Computed values

compound  symmetry  case  theory  remark  result
In2GaN2Sb  Imm2  -  PET-OMat-S (machine-learned potential)  -  Hill shear modulus 35.00 GPa; Hill Young's modulus EH 92.30 GPa; polycrystalline Poisson's ratio ν (Hill average) 0.319; speed of sound (longitudinal, polycrystalline) 4.543 km/s; polycrystalline transverse sound velocity 2.344 km/s; Debye temperature from elastic constants 290.2 K
GaB2PAs2  P3m1  -  r²SCAN  -  DOS within ~0.2 eV of EF 0.088 states/eV per atom
BaCuSnO4  I4mm  -  MACE-MPA-0 (machine-learned potential)  -  enthalpy of formation -1.5 eV per atom
AgMoO3  Pm-3m  -  MACE-MPA-0 (machine-learned potential)  -  bulk modulus B0 172 GPa
Ga2SiTe  P3m1  ε_biax = +1% in the (0001) plane  LDA  without LO-TO splitting  highest-frequency Γ mode without LO–TO splitting 371 1/cm
Ni2HgGe  Fm-3m  -  PBEsol  without LO-TO splitting  highest-frequency Γ mode without LO–TO splitting 176 1/cm
YAlN2  P4/mmm  -  PW91  -  Hill shear modulus 133.6 GPa; Hill Young's modulus EH 319.9 GPa; C11 361.8 GPa; C12 62.39 GPa; C13 100.1 GPa
Hf2ZrSnS8  P-42m  at a pressure of 5 GPa  RPBE  -  me* 0.31 mₑ
AlTiGeN  P-6m2  at 1.5 GPa  LDA  doubtful  DOS within ~0.2 eV of EF 0.307 states/eV per atom
Ni2GaAs  Pmn21  -1% uniaxial strain along [010]  LDA  -  DOS within ~0.2 eV of EF 0.404 states/eV per atom
Zr6CN3  R3  ε_biax = -4.5% in the (0001) plane  r²SCAN  -  unit cell dimension a 5.419 Å; unit-cell parameter c 16.34 Å; density 7.207 g/cc; average nearest-neighbor distance 2.239 Å; minimum distance from Zr to its nearest neighbors 2.234 Å; longest Zr–X distance (X = first-shell neighbor) 2.282 Å
In4Al2B2Sb3As5  Pm  -  r²SCAN  -  atomic volume 25 A^3/atom
InBa2NbO6  P4/mmm  -  PBEsol  -  atomic volume 14 A^3/atom
Sc6GaC2Bi  P4/mmm  +3% uniaxial strain along [001]  PBEsol  -  atomic volume 18 A^3/atom
ordered W0.5Mo0.5S2  P-3m1  ε_biax = +0.5% in the (0001) plane  PBE+D3(BJ)  -  atomic volume 18 A^3/atom
ZrCr2N3  I4/mmm  -  PBEsol  not the ground state  density 6.635 g/cc; average nearest-neighbor distance 2.026 Å; unit cell dimension a 3.063 Å; unit-cell parameter c 12.65 Å; mean distance between the chromium site and the 6 closest atoms 2.130 Å
PdCoOS  R3m  ε_biax = -2% in the (11-20) plane  PET-MAD-S 1.6 (machine-learned potential)  -  elastic strain energy 11.55 meV per atom; half-trace of the in-plane stress tensor (compression negative) -7.476 GPa
ordered AgCl0.25I0.75  P3m1  -  PBE+D3(BJ)  -  unit cell dimension a 4.402 Å; unit-cell parameter c 14.01 Å; density 5.987 g/cc; average nearest-neighbor distance 2.784 Å
ordered Sc0.5In0.5N  R-3m  -  PBEsol  -  Debye temperature from elastic constants 594.7 K
GeSb  Fm-3m  +3% biaxial strain in (001), no Poisson relaxation  RPBE+SOC  doubtful  density of states at the Fermi energy 0.570 states/eV per atom
Sc2MoN2O2  P-6m2  at 2.5 GPa  PBE  doubtful  DOS spin polarization near EF -5.83 %
hexagonal close-packed Zr  -  uniaxially strained by +1% along [0001]  PBE  -  lowest optical-branch frequency at the BZ center (negative for an imaginary mode) 74.73 1/cm
Au4PbSiSb4  Amm2  -  MACE-MPA-0 (machine-learned potential)  without LO-TO splitting  highest-frequency Γ mode without LO–TO splitting 358 1/cm
α-GeTe  R3m  -  LDA  -  lowest optical-branch frequency at the BZ center (negative for an imaginary mode) 84.47 1/cm